Computed values

Ti3HfCN3 (space group R3m)
functional: optB88-vdW
DOS near EF (about ±0.2 eV): 0.361 states/eV per atom

cobalt monoaluminide (CoAl) (space group C2/m), spins ferromagnetic
functional: r2SCAN meta-GGA
DOS near EF (about ±0.2 eV): 0.620 states/eV per atom
spin polarization near the Fermi level: -34.33 %
highest spin moment of any atom: 0.941 μ_B

Fe2CoNi (space group P4/mmm), -0.5% biaxial strain in the (001) plane
functional: DFT (PBEsol)
DOS near EF (about ±0.2 eV): 1.238 states/eV per atom
spin polarization near the Fermi level: -73.61 %
highest spin moment of any atom: 2.802 μ_B

fluorite-type scandium(II) hydride, +3% biaxial strain in the (001) plane, other dimensions held
functional: DFT-LDA
DOS near EF (about ±0.2 eV): 0.263 states/eV per atom
average vF: 5.165 10⁵ m/s

Cs2AgAsCl6 (space group P4/mmm), at 6 GPa
functional: r2SCAN meta-GGA
remark: doubtful
DOS near EF (about ±0.2 eV): 0.116 states/eV per atom

beta-NiMn
functional: revPBE
DOS near EF (about ±0.2 eV): 0.746 states/eV per atom
average vF: 3.763 10⁵ m/s
spin polarization near the Fermi level: -51.52 %
highest spin moment of any atom: 3.603 μ_B

Fe3PtNi4 (space group P4/mmm)
functional: DFT (PBEsol)
DOS near EF (about ±0.2 eV): 0.761 states/eV per atom
spin polarization near the Fermi level: -55.14 %
highest spin moment of any atom: 2.795 μ_B

VSn2S6 (space group P-3m1), at 3 GPa
functional: LDA (VWN)
DOS near EF (about ±0.2 eV): 0.298 states/eV per atom
spin polarization near the Fermi level: 74.97 %
highest spin moment of any atom: 1.081 μ_B

Ta2VMn (space group P2/m), -2% biaxial strain in the (001) plane
functional: revPBE
DOS near EF (about ±0.2 eV): 1.000 states/eV per atom
average vF: 3.633 10⁵ m/s

BiPd (space group P63/mmc), +0.8% uniaxial strain along [1-100]
functional: RPBE
DOS near EF (about ±0.2 eV): 0.478 states/eV per atom
average vF: 8.572 10⁵ m/s

IrCuAl (space group P3m1), at 9 GPa
functional: PBEsol+SOC
DOS near EF (about ±0.2 eV): 0.485 states/eV per atom
average vF: 4.960 10⁵ m/s

Mo2Ru2CN3 (space group P3m1)
functional: LAK
DOS near EF (about ±0.2 eV): 0.786 states/eV per atom

RhPtCuAl (space group F-43m), at 9 GPa
functional: DFT (PBEsol)
DOS near EF (about ±0.2 eV): 0.663 states/eV per atom
average vF: 4.093 10⁵ m/s

Pt5RuGe2Si (space group Pm), +1% biaxial strain in the (100) plane
functional: RPBE
DOS near EF (about ±0.2 eV): 0.523 states/eV per atom

tungsten silicide (WSi2) (space group Fm-3m)
functional: WC
DOS near EF (about ±0.2 eV): 0.773 states/eV per atom
total energy with respect to the P6222 structure: 824.3 meV per atom

titanium(II) selenide (TiSe) (space group P63/mmc), -1.2% biaxial strain in the (0001) plane
functional: r2SCAN+rVV10
DOS near EF (about ±0.2 eV): 0.540 states/eV per atom
strain energy Es: 2.856 meV per atom
mean in-plane stress (negative in compression): -2.328 GPa

ZnAl2GeO6 (space group P-6m2)
functional: DFT-LDA
DOS near EF (about ±0.2 eV): 0.076 states/eV per atom

Sn2SbBr (space group P-6m2), on the lattice of Sn2SbCl
functional: DFT (PBEsol)
DOS near EF (about ±0.2 eV): 0.117 states/eV per atom
ν_VRH: 0.377
longitudinal sound velocity vl (polycrystalline): 3.284 km s⁻¹
shear sound speed (polycrystalline): 1.458 km s⁻¹
θD from the mean sound velocity: 158.7 K

tin antimonide (SnSb) (space group P4/mmm), -0.75% uniaxial strain along [110]
functional: DFT (PBEsol)
DOS near EF (about ±0.2 eV): 0.567 states/eV per atom

TiNiAl2 (space group P3m1)
functional: BLYP
remark: doubtful
DOS near EF (about ±0.2 eV): 0.494 states/eV per atom

AsTe (space group Fm-3m), -0.5% biaxial strain in the (001) plane
functional: DFT (PBEsol)
DOS near EF (about ±0.2 eV): 0.516 states/eV per atom
average vF: 15.20 10⁵ m/s
strain energy Es: 0.664 meV per atom
mean in-plane stress (negative in compression): -0.849 GPa

Hf2CAs (space group R-3m)
functional: DFT-LDA
DOS near EF (about ±0.2 eV): 0.358 states/eV per atom
average vF: 6.028 10⁵ m/s

Co3Au3Sb2 (space group P4mm)
functional: PW91
DOS near EF (about ±0.2 eV): 0.975 states/eV per atom
spin polarization near the Fermi level: -41.16 %
highest spin moment of any atom: 1.408 μ_B

delta-niobium(III) nitride
functional: DFT-LDA
DOS near EF (about ±0.2 eV): 0.467 states/eV per atom